Relaxed structures from a DFT study of Mg on Al's site next to N on O's site in LaAlO3 (R-3c)

They can include metastable forms and reference structures, such as a clean host or a free molecule. Learned potentials proposed many of the starting structures, and made any amorphous part.

A periodic cell (Al31La32MgNO95, charge +4), relaxed in HSE06:
160
Lattice="0 0 -13.0697 0 -12.3752 4.3566 -10.7172 6.1876 4.3566" pbc="T T T"
O -1.311 -0.779 -11.974
Al -2.725 -1.521 -10.865
O -2.809 0.054 -9.868
O -1.282 -7.051 -9.773
O -0.184 -4.624 -9.791
O -4.008 -2.341 -9.772
La -5.346 -0.011 -9.79
La -2.753 -4.668 -9.733
O -1.331 -2.207 -9.739
La -0.08 0.031 -9.725
Al -2.66 -7.764 -8.712
Al -5.376 -3.07 -8.707
Al -0.009 -3.099 -8.679
Al -2.68 1.543 -8.709
N -8.952 3.769 -8.249
O -9.25 4.898 -7.774
O -1.361 -8.745 -7.717
O -4.062 -4.045 -7.695
O -1.376 0.633 -7.679
La -0.006 -6.2 -7.607
O -1.381 -3.795 -7.588
La -8.026 -1.569 -7.616
La -2.701 -1.549 -7.595
O -6.69 0.589 -7.62
O -4.043 0.834 -7.619
O -8.047 3.222 -7.588
O -2.52 -6.25 -7.53
O -5.19 -1.61 -7.514
Al -8.039 -4.592 -6.547
Al -2.67 -4.625 -6.505
Al -5.348 0.001 -6.505
Al -0.008 -0.002 -6.524
O -0.192 -7.663 -5.559
La -2.672 -7.733 -5.451
O -5.395 -7.641 -5.541
O -8.176 -3.054 -5.499
La -0.012 -3.092 -5.483
O -2.866 -3.018 -5.535
O -5.523 1.62 -5.513
O -9.307 3.816 -5.481
O -1.307 -10.122 -5.446
O -4.023 -9.928 -5.368
O -9.311 -5.54 -5.403
O -3.948 -5.445 -5.404
O -6.652 -5.292 -5.426
La -5.352 -3.076 -5.448
O -6.646 -0.838 -5.394
O -1.306 -0.837 -5.44
O -9.315 -0.611 -5.426
O -3.977 -0.581 -5.358
O -1.279 -5.204 -5.325
La -8.027 1.463 -5.322
Al -8.038 -1.554 -4.351
Al -2.7 -1.539 -4.366
Al -5.332 -6.172 -4.35
Al -5.34 3.083 -4.338
O -1.416 -2.514 -3.386
La -5.201 -9.292 -3.252
La -0.001 -9.293 -3.264
O -4.068 -7.098 -3.299
O -6.787 -6.938 -3.274
O -1.386 -6.883 -3.273
La -2.718 -4.666 -3.291
La -8.005 -4.558 -3.277
O -6.755 -2.463 -3.298
O -9.431 -2.285 -3.299
O -4.077 -2.257 -3.283
La -5.355 -0.012 -3.256
O -4.061 2.133 -3.335
O -9.418 2.181 -3.316
O -6.755 2.384 -3.27
O -2.577 -9.314 -3.222
O -10.476 -4.842 -3.153
O -5.253 -4.695 -3.202
O -2.511 -0.068 -3.167
O -7.93 -0.031 -3.218
O -10.569 4.599 -3.218
La -8.04 4.636 -3.182
Al -0.14 -3.011 -2.265
Al -2.668 -7.733 -2.172
Al -10.713 -3.108 -2.176
Al -5.359 -3.089 -2.176
Al -8.042 1.545 -2.163
Al -2.691 1.554 -2.181
Al -7.897 -7.606 -1.921
O -8.27 -6.062 -1.201
O -0.19 -1.493 -1.19
La -2.668 -10.829 -1.073
O -0.136 -10.804 -1.128
O -3.965 -8.574 -1.082
La -0.036 -6.265 -1.094
La -5.294 -6.14 -1.055
O -2.796 -6.14 -1.148
O -6.64 -3.926 -1.064
O -3.937 -3.735 -1.079
La -8.037 -1.548 -1.08
O -5.465 -1.506 -1.147
La -2.751 -1.525 -1.093
O -9.339 0.723 -1.06
O -3.98 0.726 -1.063
O -8.193 3.134 -1.136
O -1.299 -8.379 -1.048
O -6.618 -8.341 -0.996
O -1.176 -3.928 -1.001
O -9.343 -3.664 -1.002
O -6.658 0.919 -1.039
Al -0.105 0.032 -0.1
Al -0.002 -9.285 0.003
Al -2.732 -4.674 -0.004
Al -8.045 -4.623 0.012
Al -10.71 -0.009 0.01
Al -5.362 0 0.003
O -6.762 -5.613 0.99
O -4.119 -5.364 1.044
O -9.442 -1.002 0.972
O -4.044 -0.888 1.041
La -7.983 1.518 1.019
O -6.675 3.805 0.976
La -0.017 -12.336 1.053
O -1.385 -9.996 1.08
La -2.686 -7.756 1.102
O -1.473 -5.541 1.111
O -9.422 -5.356 1.102
La -5.377 -3.077 1.098
O -6.737 -0.738 1.057
La -2.718 1.559 1.096
O -5.182 -7.808 1.177
O -7.873 -3.162 1.185
O -2.68 -3.149 1.168
O -5.263 1.498 1.181
O -9.341 3.871 1.231
La -0.386 -3.283 1.277
O -10.465 1.516 1.31
Al -5.381 -6.19 2.154
Al -0.019 -6.197 2.189
Al -8.058 -1.55 2.16
O -8.287 0.059 3.063
O -2.85 -9.214 3.166
O -6.68 -7.019 3.221
O -5.52 -4.58 3.189
O -6.788 2.46 3.226
O -1.324 -11.393 3.345
La -5.337 -9.279 3.251
La -0.007 -9.245 3.254
O -3.983 -6.785 3.346
La -8.048 -4.625 3.259
O -9.336 -2.402 3.284
O -9.369 -6.86 3.353
O -6.669 -2.11 3.351
Al -8.024 -7.736 4.307
Mg -7.978 1.403 4.356
O -4.018 -8.488 5.436
O -7.884 -6.174 5.424
La -5.281 -6.161 5.388
O -9.441 -4.013 5.428
O -6.756 -3.768 5.436
O -9.573 0.969 5.398
O -10.584 -1.569 5.496
Al -5.345 -9.275 6.523
La -7.769 -7.537 7.302

A periodic cell (Al31La32MgNO95, charge +3, net moment 1 μB), relaxed in HSE06:
160
Lattice="0 0 -13.0697 0 -12.3752 4.3566 -10.7172 6.1876 4.3566" pbc="T T T"
O -1.325 -0.769 -11.972
Al -2.728 -1.524 -10.868
O -2.825 0.054 -9.867
O -1.288 -7.056 -9.778
O -0.192 -4.621 -9.789
O -4.012 -2.349 -9.78
La -5.358 0.004 -9.788
La -2.743 -4.662 -9.744
O -1.334 -2.197 -9.73
La -0.067 0.017 -9.734
Al -2.661 -7.762 -8.71
Al -5.375 -3.069 -8.706
Al -0.004 -3.096 -8.672
Mg -7.981 1.433 -8.697
Al -2.679 1.544 -8.709
N -8.868 3.627 -8.259
O -9.231 4.84 -7.794
O -1.356 -8.754 -7.723
O -4.058 -4.056 -7.705
O -6.68 0.543 -7.655
O -1.373 0.627 -7.686
O -4.016 -8.473 -7.625
La -0.003 -6.201 -7.607
O -1.382 -3.79 -7.582
La -8.033 -1.556 -7.616
La -2.697 -1.548 -7.598
O -4.041 0.846 -7.611
O -2.502 -6.253 -7.527
O -5.166 -1.619 -7.506
O -7.909 3.155 -7.484
Al -2.671 -4.626 -6.508
Al -5.35 0.002 -6.51
Al -0.011 -0.003 -6.52
O -0.197 -7.666 -5.556
O -1.304 -10.132 -5.455
O -5.41 -7.644 -5.531
La -0.008 -3.09 -5.48
O -8.185 -3.048 -5.505
O -2.877 -3.016 -5.532
O -5.553 1.633 -5.53
O -4.013 -9.917 -5.366
La -2.674 -7.732 -5.449
O -9.323 -5.523 -5.426
O -3.951 -5.452 -5.416
O -6.655 -5.28 -5.415
La -5.356 -3.076 -5.446
O -6.65 -0.839 -5.401
O -1.315 -0.834 -5.44
O -9.325 -0.609 -5.406
O -9.316 3.809 -5.421
O -1.28 -5.201 -5.317
O -3.983 -0.566 -5.348
La -8.051 1.487 -5.346
Al -2.701 -1.533 -4.363
Al -5.33 -6.169 -4.342
Al -8.039 -1.553 -4.35
Al -5.35 3.09 -4.344
O -1.413 -2.516 -3.388
O -4.061 2.128 -3.351
La -5.232 -9.277 -3.267
La 0 -9.293 -3.265
O -4.043 -7.098 -3.315
O -1.373 -6.879 -3.262
La -2.715 -4.667 -3.287
La -8 -4.578 -3.274
O -6.751 -2.471 -3.307
O -9.428 -2.288 -3.289
O -4.074 -2.236 -3.273
La -5.365 -0.006 -3.26
O -9.427 2.163 -3.302
O -6.756 2.385 -3.266
O -2.552 -9.313 -3.221
O -6.733 -6.895 -3.246
O -10.46 -4.851 -3.151
O -5.217 -4.675 -3.212
O -2.497 -0.065 -3.167
O -7.92 -0.04 -3.205
O -10.576 4.595 -3.194
La -8.047 4.634 -3.207
Al -0.136 -3.013 -2.263
Al -2.666 -7.731 -2.173
Al -10.71 -3.112 -2.175
Al -5.355 -3.086 -2.179
Al -8.044 1.543 -2.161
Al -2.69 1.551 -2.182
Al -7.924 -7.637 -1.971
O -8.284 -6.077 -1.213
O -0.191 -1.499 -1.192
La -2.674 -10.822 -1.079
O -0.147 -10.798 -1.133
O -3.975 -8.573 -1.094
La -0.035 -6.257 -1.08
La -5.31 -6.151 -1.068
O -2.803 -6.135 -1.148
O -6.643 -3.938 -1.079
O -3.936 -3.723 -1.072
La -8.037 -1.549 -1.08
O -5.485 -1.507 -1.143
La -2.746 -1.523 -1.089
O -9.338 0.717 -1.055
O -3.982 0.716 -1.078
O -8.2 3.137 -1.133
O -1.307 -8.374 -1.034
O -6.63 -8.299 -0.962
O -1.173 -3.928 -1.002
O -9.344 -3.665 -0.994
O -6.659 0.926 -1.033
Al -0.082 0.009 -0.089
Al -0.004 -9.283 0.003
Al -2.725 -4.665 0.004
Al -8.044 -4.63 0.007
Al -10.707 -0.008 0.015
Al -5.362 0.002 0.002
O -6.759 -5.619 0.98
O -9.436 -1.006 0.967
O -4.047 -0.891 1.033
La -7.979 1.528 1.031
O -6.675 3.804 0.977
La -0.013 -12.334 1.058
O -1.381 -9.996 1.089
La -2.686 -7.751 1.103
O -1.467 -5.545 1.106
O -9.418 -5.358 1.106
O -4.115 -5.357 1.054
La -5.369 -3.079 1.097
O -6.736 -0.724 1.069
La -2.711 1.549 1.095
O -5.166 -7.81 1.187
O -7.861 -3.162 1.183
O -2.673 -3.143 1.167
O -5.239 1.506 1.165
O -9.341 3.875 1.237
La -0.337 -3.239 1.276
O -10.457 1.516 1.312
Al -5.381 -6.189 2.154
Al -0.023 -6.195 2.191
Al -8.059 -1.544 2.162
O -8.303 0.07 3.069
O -2.861 -9.219 3.168
O -6.681 -7.018 3.22
O -5.534 -4.576 3.185
O -6.757 2.421 3.206
La -5.344 -9.275 3.253
La -0.002 -9.256 3.255
La -8.048 -4.628 3.261
O -9.344 -2.4 3.274
O -1.32 -11.402 3.356
O -9.375 -6.852 3.366
O -3.984 -6.777 3.355
O -6.674 -2.101 3.36
Al -8.024 -7.73 4.317
O -7.879 -6.169 5.426
La -5.293 -6.165 5.396
O -9.435 -4.011 5.41
O -6.75 -3.764 5.441
O -9.563 0.937 5.419
O -10.583 -1.577 5.503
Al -5.345 -9.271 6.521
Al -8.04 -4.591 6.518
La -7.798 -7.534 7.355

A periodic cell (Al31La32MgNO95, charge +2), relaxed in HSE06:
160
Lattice="0 0 -13.0697 0 -12.3752 4.3566 -10.7172 6.1876 4.3566" pbc="T T T"
Al -0.011 -6.182 -10.88
Al -5.354 3.079 -10.873
O -2.896 0.025 -9.875
La -0.057 -0.013 -9.942
La 0.001 -9.272 -9.784
O -0.224 -4.657 -9.802
O -3.953 -2.426 -9.801
O -1.286 -2.166 -9.785
O -6.603 2.151 -9.798
Al -5.326 -3.075 -8.694
Al -2.711 1.543 -8.739
Al -8.033 1.561 -8.716
La -2.811 -1.638 -7.682
O -1.487 0.535 -7.719
O -7.841 3.112 -7.651
O -9.461 5.261 -7.662
O -1.412 -8.652 -7.647
O -4.096 -8.364 -7.618
La -5.307 -6.18 -7.594
O -2.503 -6.179 -7.63
La 0.001 -6.2 -7.64
O -4.058 -3.976 -7.635
O -6.727 -3.739 -7.577
O -1.393 -3.695 -7.582
La -8.026 -1.516 -7.589
O -5.208 -1.549 -7.605
O -6.795 0.626 -7.614
O -9.465 0.938 -7.621
O -4.12 0.913 -7.636
La -5.37 3.097 -7.635
Al -0.336 -0.291 -6.707
Al -0.027 -9.285 -6.524
Al -8.038 -4.642 -6.519
Al -2.68 -4.64 -6.53
Al -5.369 0.004 -6.532
Al -8.066 4.625 -6.519
O -1.322 -10.184 -5.472
La -2.693 -7.733 -5.456
O -0.188 -7.705 -5.455
O -3.963 -5.582 -5.493
O -8.227 -3.08 -5.459
O -1.271 -1.013 -5.455
La -8.034 1.536 -5.451
O -5.5 1.557 -5.458
La -2.79 1.565 -5.454
O -9.324 3.625 -5.528
O -3.959 -9.87 -5.409
La -8.037 -7.719 -5.402
O -5.568 -7.728 -5.444
O -6.65 -5.268 -5.4
O -1.287 -5.276 -5.416
La -0.009 -3.21 -5.422
La -5.375 -3.102 -5.416
O -2.892 -3.116 -5.427
O -6.626 -0.901 -5.44
O -9.304 -0.608 -5.405
O -3.936 -0.623 -5.447
Al -0.004 -6.17 -4.361
Al -2.699 -1.571 -4.352
Al -10.714 3.067 -4.386
Al -5.353 3.088 -4.357
Al -5.36 -6.186 -4.35
Al -8.036 -1.55 -4.342
O -10.429 4.637 -3.354
La -0.022 -9.127 -3.314
O -4.085 -7.126 -3.297
O -1.389 -6.854 -3.257
O -10.553 -4.654 -3.266
La -8.038 -4.632 -3.251
O -5.127 -4.64 -3.295
La -2.681 -4.648 -3.258
O -6.769 -2.489 -3.307
O -1.436 -2.49 -3.274
O -4.107 -2.149 -3.252
La -5.373 -0.004 -3.26
O -2.482 -0.009 -3.287
O -9.443 2.145 -3.303
O -4.07 2.168 -3.305
O -6.753 2.424 -3.256
O -2.484 -9.317 -3.225
O -6.781 -6.784 -3.204
O -9.441 -2.207 -3.231
O -7.856 -0.03 -3.218
Al -2.681 -7.733 -2.172
Al -5.344 -3.088 -2.198
Al -0.008 -3.077 -2.194
Al -8.042 1.549 -2.18
Al -2.67 1.539 -2.203
O -0.189 -10.763 -1.167
O -6.546 -4.02 -1.173
O -3.95 -8.631 -1.091
O -6.636 -8.373 -1.057
La -5.344 -6.183 -1.096
O -2.862 -6.165 -1.124
La -0.003 -6.165 -1.071
O -1.242 -4.002 -1.079
O -3.916 -3.685 -1.083
La -8.049 -1.56 -1.081
O -5.578 -1.521 -1.109
La -2.684 -1.545 -1.103
O -0.166 -1.523 -1.138
O -3.958 0.639 -1.125
O -9.318 0.678 -1.09
O -8.265 3.223 -1.149
O -1.263 -8.326 -1.044
O -8.359 -6.288 -1.014
O -9.448 -3.733 -0.983
O -6.651 0.973 -1.03
Mg -7.972 -4.613 -0.02
Al -2.681 -4.639 -0.006
Al -5.36 0.004 -0.002
Al -0.002 0 -0.024
O -1.378 -9.951 1.038
La -5.355 -3.085 1.05
O -4.09 -0.957 1.026
O -9.489 4.097 0.97
La -7.934 -7.789 1.053
O -5.196 -7.769 1.117
La -2.678 -7.738 1.087
O -1.428 -5.585 1.066
O -4.117 -5.291 1.063
O -2.512 -3.12 1.114
La -0.012 -3.107 1.081
O -9.442 -0.878 1.063
O -6.755 -0.613 1.129
O -1.408 -0.648 1.077
La -8.033 1.498 1.117
O -5.139 1.53 1.108
O -10.548 1.562 1.086
O -6.772 3.639 1.113
La -0.009 -12.347 1.154
O -6.806 -5.622 1.198
O -7.855 -3.034 1.15
Al -5.35 -6.209 2.192
Al -2.697 -1.552 2.157
Al -8.037 -1.532 2.199
N -9.887 -5.101 2.328
O -9.394 -6.3 3.019
O -2.836 -9.283 3.238
La -2.696 -4.654 3.244
O -9.279 2.506 3.232
O -1.263 -11.455 3.262
La -5.315 -9.301 3.269
O -6.604 -7.115 3.334
O -1.262 -7.113 3.26
O -3.932 -6.829 3.268
O -5.416 -4.627 3.284
O -9.32 -2.407 3.277
O -6.627 -2.18 3.329
O -8.216 0.021 3.265
La -5.369 0.006 3.256
La -7.797 -4.493 3.372
Al -2.67 -7.733 4.348
Al -10.681 -3.009 4.393
Al -7.905 -7.796 4.457
La -2.686 -10.823 5.434
O -7.851 -6.212 5.448
O -9.431 -4.018 5.405
O -10.524 -1.539 5.494
O -9.316 -5.545 7.602

A periodic cell (Al31La32MgNO95, charge +4), relaxed in DD-r2SCAN (22.6% exact exchange):
160
Lattice="0 0 -13.0462 0 -12.3347 4.3487 -10.6821 6.1673 4.3487" pbc="T T T"
O -1.277 -0.812 -11.944
Al -2.717 -1.516 -10.845
O -1.31 -6.988 -9.761
O -0.14 -4.609 -9.775
O -4.028 -2.293 -9.77
La -5.332 -0.014 -9.775
O -2.759 0.049 -9.845
La -2.741 -4.664 -9.719
O -1.36 -2.243 -9.714
La -0.072 0.029 -9.708
Al -2.653 -7.74 -8.693
Al -5.358 -3.059 -8.694
Al -0.01 -3.089 -8.664
Al -2.672 1.537 -8.693
N -8.922 3.766 -8.231
O -9.203 4.9 -7.766
O -1.325 -8.672 -7.707
La -5.268 -6.128 -7.661
O -4.017 -3.981 -7.686
O -1.336 0.679 -7.673
O -3.977 -8.497 -7.605
La -0.006 -6.177 -7.595
O -6.699 -3.8 -7.613
O -1.341 -3.832 -7.567
La -8.001 -1.556 -7.604
La -2.692 -1.541 -7.585
O -6.633 0.659 -7.607
O -3.992 0.788 -7.592
O -8.038 3.207 -7.562
O -2.552 -6.228 -7.518
O -5.225 -1.593 -7.514
Al -8.01 -4.574 -6.535
Al -2.66 -4.611 -6.493
Al -5.327 0.005 -6.495
Al -0.007 -0.002 -6.513
O -1.337 -10.05 -5.45
O -5.354 -7.622 -5.524
O -0.145 -7.642 -5.543
La -0.01 -3.088 -5.473
O -8.108 -3.04 -5.49
O -2.803 -3.011 -5.522
O -5.446 1.608 -5.492
O -9.317 3.851 -5.484
O -4.045 -9.942 -5.351
La -2.659 -7.709 -5.438
O -9.304 -5.48 -5.397
O -3.97 -5.387 -5.408
O -6.65 -5.3 -5.409
La -5.328 -3.062 -5.439
O -6.659 -0.789 -5.401
O -1.336 -0.784 -5.439
O -9.313 -0.647 -5.412
La -2.663 1.537 -5.423
O -1.308 -5.234 -5.305
O -3.997 -0.635 -5.345
La -7.999 1.459 -5.322
Al -2.688 -1.535 -4.359
Al -5.314 -6.152 -4.343
Al -8.011 -1.545 -4.346
Al -5.323 3.072 -4.329
O -1.376 -2.456 -3.383
La 0 -9.257 -3.258
O -6.736 -6.958 -3.257
O -4.026 -7.035 -3.304
O -1.347 -6.908 -3.256
La -2.705 -4.644 -3.281
La -7.973 -4.533 -3.273
O -6.698 -2.414 -3.306
O -9.365 -2.316 -3.282
O -4.025 -2.298 -3.267
La -5.335 -0.005 -3.25
O -9.351 2.224 -3.32
O -4.011 2.18 -3.332
O -6.694 2.322 -3.255
La -5.201 -9.262 -3.247
O -2.606 -9.283 -3.216
O -10.473 -4.824 -3.151
O -5.272 -4.68 -3.194
O -2.549 -0.064 -3.167
O -7.947 -0.032 -3.214
O -10.584 4.584 -3.214
La -8.014 4.625 -3.177
Al -0.131 -2.998 -2.262
Al -2.664 -7.708 -2.169
Al -10.676 -3.098 -2.171
Al -5.339 -3.079 -2.173
Al -8.014 1.539 -2.163
Al -2.681 1.549 -2.176
Al -7.873 -7.589 -1.918
O -8.193 -6.044 -1.198
O -0.134 -1.493 -1.186
O -0.089 -10.768 -1.125
O -3.99 -8.494 -1.088
La -0.041 -6.255 -1.087
La -5.277 -6.128 -1.055
O -2.751 -6.12 -1.148
O -6.653 -3.865 -1.075
O -3.955 -3.762 -1.063
La -8.011 -1.546 -1.082
O -5.405 -1.503 -1.144
La -2.737 -1.524 -1.091
O -9.345 0.769 -1.072
O -4 0.763 -1.076
O -8.113 3.123 -1.135
O -6.638 -8.372 -0.986
O -1.329 -8.392 -1.032
O -1.2 -3.88 -1.009
O -9.345 -3.699 -0.992
O -6.67 0.863 -1.031
Al -0.101 0.025 -0.097
Al -0.003 -9.255 0.004
Al -2.721 -4.661 -0.002
Al -8.019 -4.607 0.011
Al -10.674 -0.009 0.01
Al -5.342 -0.002 0.002
La -0.018 -12.291 1.048
O -6.704 -5.543 0.98
O -9.373 -0.948 0.962
O -3.995 -0.842 1.029
La -7.963 1.507 1.017
O -1.344 -10.005 1.091
La -2.683 -7.731 1.102
O -1.444 -5.499 1.099
O -9.355 -5.388 1.107
O -4.068 -5.391 1.055
La -5.363 -3.071 1.093
O -6.677 -0.776 1.072
La -2.706 1.556 1.096
O -5.22 -7.779 1.172
O -7.893 -3.148 1.177
O -2.694 -3.137 1.162
O -5.283 1.5 1.168
O -9.286 3.815 1.222
La -0.385 -3.261 1.276
O -10.472 1.508 1.309
Al -5.363 -6.17 2.152
Al -0.021 -6.176 2.186
Al -8.031 -1.546 2.155
O -8.217 0.053 3.07
La -5.32 -9.253 3.249
O -2.795 -9.191 3.172
La -0.006 -9.22 3.248
O -6.693 -6.945 3.21
O -5.456 -4.567 3.187
O -6.796 2.481 3.204
O -1.347 -11.408 3.344
O -4 -6.81 3.346
La -8.02 -4.607 3.254
O -9.343 -2.352 3.264
O -6.682 -2.155 3.349
O -9.369 -6.886 3.35
Al -7.998 -7.709 4.297
Mg -7.948 1.411 4.345
O -6.625 -8.496 5.317
O -7.908 -6.153 5.415
O -9.377 -3.952 5.411
O -9.514 0.94 5.394
O -10.587 -1.562 5.485
Al -5.33 -9.242 6.51
La -7.753 -7.516 7.286

A periodic cell (Al31La32MgNO95, charge +3, net moment 1 μB), relaxed in DD-r2SCAN (22.6% exact exchange):
160
Lattice="0 0 -13.0462 0 -12.3347 4.3487 -10.6821 6.1673 4.3487" pbc="T T T"
O -1.298 -0.805 -11.947
Al -2.72 -1.518 -10.848
O -1.315 -6.987 -9.761
O -0.145 -4.604 -9.776
O -4.031 -2.296 -9.771
La -5.341 -0.001 -9.772
O -2.773 0.052 -9.848
La -2.732 -4.658 -9.729
O -1.362 -2.23 -9.704
La -0.058 0.013 -9.717
Al -2.653 -7.738 -8.692
Al -5.357 -3.059 -8.692
Al -0.004 -3.086 -8.657
Mg -7.951 1.441 -8.684
Al -2.67 1.538 -8.693
N -8.849 3.627 -8.242
O -9.189 4.852 -7.787
O -1.321 -8.685 -7.714
La -5.28 -6.133 -7.653
O -4.015 -3.996 -7.696
O -1.335 0.67 -7.68
O -3.975 -8.491 -7.604
La -0.004 -6.177 -7.596
O -6.695 -3.8 -7.612
O -1.343 -3.833 -7.565
La -8.007 -1.542 -7.604
La -2.688 -1.539 -7.587
O -6.627 0.603 -7.643
O -3.991 0.793 -7.589
O -2.539 -6.235 -7.509
O -5.201 -1.609 -7.498
O -7.912 3.14 -7.459
Al -8.012 -4.573 -6.54
Al -2.661 -4.612 -6.495
Al -5.33 0.004 -6.499
Al -0.01 -0.003 -6.509
O -1.332 -10.055 -5.454
O -5.362 -7.619 -5.523
O -0.149 -7.641 -5.545
La -0.006 -3.086 -5.47
O -8.115 -3.033 -5.499
O -2.813 -3.005 -5.525
O -5.476 1.624 -5.515
La -2.66 -7.71 -5.436
O -9.314 -5.462 -5.416
O -3.971 -5.387 -5.413
O -6.653 -5.287 -5.398
La -5.331 -3.064 -5.437
O -6.662 -0.786 -5.402
O -1.342 -0.776 -5.434
O -9.321 -0.644 -5.392
O -9.324 3.849 -5.421
O -4.034 -9.927 -5.348
O -1.308 -5.227 -5.296
O -4.002 -0.615 -5.332
La -8.02 1.48 -5.342
Al -2.689 -1.529 -4.355
Al -5.311 -6.15 -4.335
Al -8.012 -1.545 -4.344
Al -5.332 3.079 -4.334
O -1.373 -2.463 -3.388
La -5.229 -9.247 -3.261
O -4 -7.036 -3.32
La -7.97 -4.556 -3.272
La -2.703 -4.645 -3.275
O -6.696 -2.424 -3.314
O -9.363 -2.324 -3.277
O -4.023 -2.285 -3.262
La -5.343 -0.001 -3.253
O -9.36 2.202 -3.307
O -4.014 2.168 -3.348
O -6.697 2.323 -3.255
O -2.585 -9.286 -3.211
O -6.681 -6.923 -3.238
O -1.335 -6.908 -3.248
O -5.241 -4.666 -3.197
O -2.538 -0.066 -3.159
O -7.94 -0.043 -3.198
O -10.592 4.576 -3.185
La -8.02 4.622 -3.201
O -10.459 -4.836 -3.144
Al -0.127 -3 -2.26
Al -2.661 -7.707 -2.17
Al -10.673 -3.103 -2.17
Al -5.335 -3.077 -2.174
Al -8.016 1.537 -2.16
Al -2.679 1.545 -2.176
Al -7.901 -7.618 -1.97
O -8.206 -6.054 -1.217
O -2.755 -6.113 -1.151
O -0.137 -1.497 -1.191
La -2.667 -10.792 -1.08
O -0.096 -10.76 -1.135
O -3.996 -8.491 -1.094
La -0.039 -6.246 -1.073
La -5.294 -6.138 -1.069
O -6.654 -3.872 -1.082
O -3.953 -3.748 -1.055
La -8.01 -1.548 -1.082
O -5.42 -1.5 -1.146
La -2.732 -1.522 -1.085
O -9.343 0.766 -1.063
O -3.999 0.758 -1.082
O -8.119 3.128 -1.135
O -1.334 -8.385 -1.02
O -6.644 -8.323 -0.953
O -1.199 -3.877 -1.008
O -9.344 -3.695 -0.983
O -6.668 0.874 -1.025
Al -0.076 0.001 -0.085
Al -0.004 -9.254 0.004
Al -2.715 -4.653 0.005
Al -8.018 -4.615 0.006
Al -10.67 -0.009 0.015
Al -5.343 0 0.002
O -6.703 -5.555 0.969
O -9.369 -0.957 0.957
O -4.003 -0.85 1.023
La -7.958 1.518 1.028
La -0.014 -12.29 1.055
O -1.343 -10.011 1.093
La -2.684 -7.726 1.102
O -1.438 -5.502 1.094
O -9.353 -5.395 1.106
O -4.065 -5.389 1.061
La -10.681 -3.091 1.091
La -5.357 -3.072 1.093
O -6.68 -0.768 1.076
La -2.699 1.547 1.096
O -5.202 -7.786 1.188
O -7.884 -3.153 1.182
O -2.692 -3.135 1.168
O -5.265 1.502 1.161
O -9.285 3.816 1.227
La -0.341 -3.22 1.276
O -10.465 1.505 1.314
Al -5.363 -6.17 2.153
Al -0.024 -6.175 2.188
Al -8.032 -1.539 2.158
O -8.231 0.071 3.068
O -2.803 -9.191 3.166
La -0.001 -9.231 3.249
O -6.692 -6.942 3.212
O -5.469 -4.56 3.178
O -6.764 2.453 3.192
La -5.325 -9.249 3.251
La -8.02 -4.611 3.258
O -9.348 -2.344 3.262
O -1.34 -11.412 3.355
O -9.374 -6.876 3.363
O -4 -6.8 3.356
O -6.686 -2.14 3.36
Al -7.997 -7.704 4.307
O -6.626 -8.501 5.318
O -7.904 -6.15 5.419
O -9.373 -3.953 5.395
O -9.505 0.901 5.41
O -10.59 -1.573 5.497
Al -5.33 -9.239 6.509
La -7.778 -7.514 7.34
